{"formula": "MoNb2W3", "sg": "#123", "xc": "PBEsol+DMFT", "highest long-lived on-site d-electron moment in the paramagnetic (PM) phase [μ_B]": 0.044, "max. instantaneous d moment [μ_B]": 1.718, "effective mass enhancement": 1.032}